Computed values

Formula	Case	Theory	Mean static relative permittivity at constant strain	Static k value along the long a-axis at fixed strain	Static dielectric constant along b at fixed strain	Polar-axis (c) static dielectric constant, strain-clamped
Ge-doped o-ZrO$_{2}$ (Pca2₁) at 12.5% cation substitution with clustered dopants	stress-free, Zr28Ge4O64 cell	r2SCAN	27.9	20.6	28.7	34.3